Mo_Si in tribarium silicate in No. 140 (1 out of 4) was studied in r²SCAN, where its substitution energy equals 5.45 eV.
Within LDA, Bi_Sn in tin ditelluride in No. 186 (1 out of 8) (remark: doubtful: it includes the strain energy of another functional's geometry) is found to have a substitution energy of 0.07 eV.
Cl_O in AgNCO in No. 11 (1 out of 8) was studied in rVV10 (remark: doubtful: the cell isn't fully relaxed), where its substitution energy equals 0.31 eV.
Sb_Ge in CaMgGe in No. 129 (1 out of 8) was studied in PBEsol, where its substitution energy equals -0.23 eV.
Within r²SCAN, Zn_Ge in CaPtGeSi2 in No. 107 (1 out of 9) is found to have a substitution energy of 0.32 eV.
Within PBEsol, S_As (site 3 of 3) in Ga8P5As3 in No. 1 (1 out of 6) (remark: doubtful) is found to have a substitution energy of 0.27 eV.
O_Br in rocksalt rubidium bromide in No. 225 (1 out of 16) was studied in PBEsol, where its substitution energy equals 3.21 eV.
In substituting for Mg (site 2 of 2) in Mg2ZnSn5O8 in Pmm2 (1 in 4) was studied in r2SCAN+rVV10, where its substitution energy equals 2.57 eV.
Ca_Sn in orthorhombic cadmium stannate (1 out of 4) was studied in MACE-MPA-0 (machine-learned potential), where its substitution energy equals 0.88 eV.
Pd_Au in Zr2AuAl2 in No. 127 (1 out of 8) was studied in N12 (remark: doubtful: it includes the strain energy of another functional's geometry), where its substitution energy equals -0.36 eV.
Within LDA, Cd_Ga in a sheet of BiSb2GaSe6 (1 out of 4) (remark: doubtful: it includes the strain energy of another functional's geometry) is found to have a substitution energy of 0.11 eV.
Within PBEsol, Ge_In in Mg2NbRh4In in No. 123 (1 out of 4) is found to have a substitution energy of -0.09 eV.
Within r²SCAN, P_N in CsC2N2I3 in No. 59 (1 out of 8) is found to have a substitution energy of 1.52 eV.
Within r2SCAN+rVV10, Ga substituting for Pb in PbZrO3 in Imma (1 in 8) is found to have a substitution energy of 1.88 eV.
Ge_C (next to 6 V) in NbVC in No. 156 (1 out of 12) was studied in PBEsol, where its substitution energy equals 3.54 eV.
Pd substituting for Co (5-fold site) in YCo2Ge2 in Cmme (1 in 12) was studied in MACE-MPA-0 (machine-learned potential), where its substitution energy equals -0.51 eV.
Pt substituting for Pd (12-fold site) in Pd8AuSn6 in R-3 (1 in 16) was studied in MS1 (remark: doubtful: it includes the strain energy of another functional's geometry), where its substitution energy equals 0.32 eV.
Within PBEsol, Mo_Nb in CrNbCN in No. 160 (1 out of 7) is found to have a substitution energy of 1.34 eV.
C substituting for S in SnS2 in I41/amd (1 in 16) was studied in LDA (remark: doubtful: it includes the strain energy of another functional's geometry), where its substitution energy equals 5.53 eV.
Au_Ag (site 2 of 2) in AgAl5 in No. 156 (1 out of 8) was studied in MACE-MPA-0 (machine-learned potential), where its substitution energy equals -0.49 eV.
Na_In (site 2 of 3) in Pt3In2 in No. 194 (1 out of 16) was studied in r2SCAN+SOC (remark: doubtful: it includes the strain energy of another functional's geometry), where its substitution energy equals 1.62 eV.
Cd_Au (next to 3 Au) in La2Au3Cu in No. 25 (1 out of 12) was studied in r²SCAN, where its substitution energy equals 0.75 eV.
As_N in magnesium germanium nitride in No. 122 (1 out of 20) was studied in HSE06 (remark: doubtful: it includes the strain energy of another functional's geometry), where its substitution energy equals 2.92 eV.
Within PET-OMAD-S (machine-learned potential), P_S (site 1 of 3) in a sheet of Zr2S3Se (1 out of 18) is found to have a substitution energy of 2.36 eV.